Simulation summary

r2SCAN+rVV10 gives strontium calcium oxide (Sr3CaO) (Pm-3m) a near-Fermi-level density of states (DOS, window half-width ≈ 0.2 eV) of 0.503 states/eV per atom. LDA predicts that indium silicide (In2Si5) (R-3m) (remark: doubtful) has a near-Fermi-level density of states (DOS, window half-width ≈ 0.2 eV) of 0.380 states/eV per atom. r2SCAN predicts that NbW5Mo (Fmm2) (+1% biaxial strain in the (010) plane) has a near-Fermi-level density of states (DOS, window half-width ≈ 0.2 eV) of 0.405 states/eV per atom, an energy relative to the unstrained structure of 4.981 meV/atom and an average in-plane normal stress (+ tensile, − compressive) of 4.825 GPa. OFR2 gives barium scandium aluminum oxide (BaScAl2O6) (R-3) a near-Fermi-level density of states (DOS, window half-width ≈ 0.2 eV) of 0.916 states/eV per atom. PBEsol predicts that calcium rhodium cobalt phosphide (CaRhCoP2) (I-4m2) (at 8 GPa) has a near-Fermi-level density of states (DOS, window half-width ≈ 0.2 eV) of 0.648 states/eV per atom and a maximum local spin moment of 0.000 μB. LAK predicts that CrRh3 (Pm-3m) (+2.4% uniaxial strain along [111]) has a near-Fermi-level density of states (DOS, window half-width ≈ 0.2 eV) of 1.004 states/eV per atom, a Fermi-surface average of v_F of 4.978 10⁵ m/s, a spin polarization near the Fermi level of 23.48 % and a maximum local spin moment of 3.065 μB. HSE06 predicts that W2Ru5Ni (Amm2) has a near-Fermi-level density of states (DOS, window half-width ≈ 0.2 eV) of 0.420 states/eV per atom. PBEsol predicts that InAl2P2Bi (Imm2) has a near-Fermi-level density of states (DOS, window half-width ≈ 0.2 eV) of 0.044 states/eV per atom. WC gives PtSbSe (P3m1) a near-Fermi-level density of states (DOS, window half-width ≈ 0.2 eV) of 0.457 states/eV per atom and a Fermi-surface average of v_F of 7.087 10⁵ m/s. HSE06 gives the Mo-Pt compound Mo3Pt2 (P6_3/mmc) a near-Fermi-level density of states (DOS, window half-width ≈ 0.2 eV) of 0.937 states/eV per atom. HSE06 gives Ba4N4ClF (C2) a near-Fermi-level density of states (DOS, window half-width ≈ 0.2 eV) of 0.148 states/eV per atom. r2SCAN-L gives YPd2Al (P63/mmc) (+1% biaxial strain in the (0001) plane) a near-Fermi-level density of states (DOS, window half-width ≈ 0.2 eV) of 0.575 states/eV per atom, an energy relative to the unstrained structure of 1.919 meV/atom and an average in-plane normal stress (+ tensile, − compressive) of 1.783 GPa. r2SCAN+SOC predicts that silver palladium indium antimonide (Ag3Pd3InSb) (Imm2) (-2.4% (010) biaxial strain) has a near-Fermi-level density of states (DOS, window half-width ≈ 0.2 eV) of 0.369 states/eV per atom. LDA predicts that NiSr2O2ClI (I4mm) has a near-Fermi-level density of states (DOS, window half-width ≈ 0.2 eV) of 0.553 states/eV per atom, a spin polarization near the Fermi level of -65.91 % and a maximum local spin moment of 0.623 μB. HSE06+D3(BJ) predicts that Mo2TiS2Se4 (P3m1) has a near-Fermi-level density of states (DOS, window half-width ≈ 0.2 eV) of 0.137 states/eV per atom. rSCAN gives B2 RuSi a near-Fermi-level density of states (DOS, window half-width ≈ 0.2 eV) of 0.120 states/eV per atom. r2SCAN predicts that the W-Ni compound WNi8 (I4/mmm) ([100] axis strained by +2.4%, remaining dimensions unchanged) has a near-Fermi-level density of states (DOS, window half-width ≈ 0.2 eV) of 1.207 states/eV per atom, an energy relative to the unstrained structure of 7.494 meV/atom and a uniaxial stress (+ tensile, − compressive) of 8.671 GPa. HSEsol gives the Mg-Zn-Ga compound MgZnGa (P6_3/mmc) a near-Fermi-level density of states (DOS, window half-width ≈ 0.2 eV) of 0.247 states/eV per atom. LDA gives NbRh (P4/mmm) a near-Fermi-level density of states (DOS, window half-width ≈ 0.2 eV) of 0.805 states/eV per atom and a Fermi-surface average of v_F of 6.201 10⁵ m/s. SCAN predicts that nickel cobalt germanide (Ni2Co3Ge) (P-3m1) has a near-Fermi-level density of states (DOS, window half-width ≈ 0.2 eV) of 0.793 states/eV per atom, a spin polarization near the Fermi level of -57.41 % and a maximum local spin moment of 1.762 μB. r2SCAN+rVV10 gives Fe6InGaB (P-6) (spins ferromagnetic) a near-Fermi-level density of states (DOS, window half-width ≈ 0.2 eV) of 0.571 states/eV per atom, a spin polarization near the Fermi level of -69.70 % and a maximum local spin moment of 2.761 μB. r2SCAN+D3(BJ) gives W2TaS2Se4 (P3m1) (at 2 GPa) a near-Fermi-level density of states (DOS, window half-width ≈ 0.2 eV) of 0.289 states/eV per atom. WC gives NbCu3Al (Cmcm) (+1.5% uniaxial strain along [001]) a near-Fermi-level density of states (DOS, window half-width ≈ 0.2 eV) of 0.455 states/eV per atom. WC gives Ag2TcFCl5 (I4mm) a near-Fermi-level density of states (DOS, window half-width ≈ 0.2 eV) of 0.923 states/eV per atom.